amorphous SiO₂ capped with amorphous HfO₂, Hf atom (bonded to 6 O at 2.06 to 2.29 Å; 0.0 Å from the defect's centre; 2.0 Å into the amorphous HfO2 from the interface) at a regular Hf atom (as a self-trapping site) (charge -1; spin moment 1 μB; 2.0 Å into the amorphous HfO2 from the interface) in a stack by PBEsol ΔSCF on HSE06 geometries (remark: atoms' shifts narrowly missed their lab check; one small model of the interface; the mean of any spin-split line; includes a wider rearrangement of the stack; the frozen core made Hf's shifts 21% too large in test molecules) -> Hf 4f core-level shift relative to the same atom in the defect-free structure -0.90 eV
m-HfO₂, Irᵢ, charge +1, atom: Hf with 7 O at 2.08 to 2.24 Å and 1 Ir at 2.54 Å, 2.5 Å from the defect by PBEsol ΔSCF on r2SCAN geometries (remark: such values missed their lab check, which had only other elements; the frozen core may make Hf's shifts 10 to 20% too large) -> Hf 4f binding energy shift with respect to the pristine bulk -0.04 eV
m-phase HfO₂(010) film between TiN(001) contacts with 3.7 added oxygen atoms per square nanometer, Hf atom (bonded to 5 O at 1.94 to 2.27 Å and 1 F at 2.20 Å; bonded to the added F; 3.0 Å into the monoclinic HfO2(010) from the electrode's outer plane) at F on O's site (2.0 Å into the monoclinic HfO2(010) from the electrode's outer plane) in a stack by LAK ΔSCF on r2SCAN geometries (remark: atoms' shifts narrowly missed their lab check; one small model of the interface; a final state screened by an electron from the metal, up to 1 eV under the poorly screened one; the frozen core made Hf's shifts 21% too large in test molecules) -> Hf 4f core-level shift relative to the same atom in the defect-free structure 0.14 eV
HfO2 on Ge(001), Hf atom (bonded to 6 O at 2.01 to 2.34 Å; 5.9 Å into the amorphous HfO2 from the interface) in a stack by r2SCAN ΔSCF on HSE06 geometries (remark: atoms' shifts narrowly missed their lab check; one small model of the interface; the frozen core made Hf's shifts 21% too large in test molecules) -> EB − ⟨EB⟩ for Hf 4f (average taken inside the amorphous HfO₂) 0.27 eV
amorphous Al₂O₃ capped with amorphous HfO₂, Hf atom (bonded to 6 O at 1.99 to 2.71 Å; 3.6 Å from the defect's centre; 0.7 Å into the amorphous HfO2 from the interface) at an O vacancy (charge +2; 4.1 Å into the amorphous HfO2 from the interface) in a stack by HSE06 ΔSCF (remark: atoms' shifts narrowly missed their lab check; one small model of the interface; the frozen core made Hf's shifts 21% too large in test molecules) -> Hf 4f core-level shift with respect to the mean binding energy in the interior of a-HfO₂ without the defect 0.95 eV
amorphous InGaZn₄O₇ capped with amorphous HfO₂, Hf atom (bonded to 6 O at 1.96 to 2.16 Å; 6.0 Å into the amorphous HfO2 from the interface) in a stack by HSE06 ΔSCF (remark: atoms' shifts narrowly missed their lab check; one small model of the interface; the frozen core made Hf's shifts 21% too large in test molecules) -> EB − ⟨EB⟩ for Hf 4f (average taken inside the amorphous HfO₂) -0.67 eV
amorphous HfO₂ film on a monolayer of WS₂, Hf atom (bonded to 5 O at 1.99 to 2.13 Å; 2.1 Å into the amorphous HfO2 from the interface) in a stack by HSE06 ΔSCF on HSE06+D3(BJ) geometries (remark: atoms' shifts narrowly missed their lab check; one small model of the interface; the frozen core made Hf's shifts 21% too large in test molecules) -> EB − ⟨EB⟩ for Hf 4f (average taken inside the amorphous HfO₂) -0.37 eV
HfZrO₄ (Pc), nearest-neighbor Va_Zr–Va_O pair, polar orthorhombic phase, Hf and Zr in alternate (001) planes, charge -2, on the O site with 2 Zr at 2.04 to 2.16 Å and 1 Hf at 2.13 Å, atom: Hf with 6 O at 2.00 to 2.16 Å, 2.3 Å from the defect by PBEsol ΔSCF on r2SCAN geometries (remark: such values missed their lab check, which had only other elements; the frozen core may make Hf's shifts 10 to 20% too large) -> Hf 4f binding energy shift with respect to the pristine bulk -0.04 eV
In-terminated InAs(001)/HfO₂ heterostructure, Hf atom (bonded to 5 O at 1.94 to 2.11 Å; 2.0 Å into the amorphous HfO2 from the interface) in a stack by HSE06 ΔSCF (remark: atoms' shifts narrowly missed their lab check; one small model of the interface; the frozen core made Hf's shifts 21% too large in test molecules) -> EB − ⟨EB⟩ for Hf 4f (average taken inside the amorphous HfO₂) -0.49 eV
HfO₂ on SiO₂/Si(110), Hf atom (bonded to 6 O at 1.97 to 2.26 Å; bonded to the added O; 0.3 Å into the amorphous SiO2 from the SiO2/HfO2 interface nearest the channel's lower face) at interstitial O (charge -2; 0.8 Å into the amorphous HfO2 from the SiO2/HfO2 interface nearest the channel's lower face) in a stack by PBEsol ΔSCF on HSE06 geometries (remark: atoms' shifts narrowly missed their lab check; one small model of the interface; includes a wider rearrangement of the stack; without the defect, a final state kept from drawing electrons into an empty level; a final state kept from drawing electrons into an empty level; the frozen core made Hf's shifts 21% too large in test molecules) -> Hf 4f core-level shift relative to the same atom in the defect-free structure -0.71 eV, initial-state component of the Hf 4f CLS vs. the same atom in the defect-free cell -0.68 eV, contribution of final-state screening to the hafnium 4f XPS shift compared with the same atom without the defect -0.03 eV
amorphous HfO₂ film on a monolayer of MoS₂, Hf atom (bonded to 6 O at 1.99 to 2.27 Å; 2.6 Å from the defect's centre; 5.1 Å into the amorphous HfO2 from the interface) at interstitial H (charge +1; 5.9 Å into the amorphous HfO2 from the interface) in a stack by PBEsol ΔSCF on HSE06+D3(BJ) geometries (remark: atoms' shifts narrowly missed their lab check; one small model of the interface; the frozen core made Hf's shifts 21% too large in test molecules) -> Hf 4f core-level shift with respect to the mean binding energy in the interior of a-HfO₂ without the defect 0.18 eV, Hf 4f core-level shift in the initial-state approximation, relative to the average for atoms inside the amorphous HfO₂ in the absence of the defect 0.13 eV, ΔBE(Hf 4f), final-state component, w.r.t. avg. BE inside defect-free a-HfO₂ 0.05 eV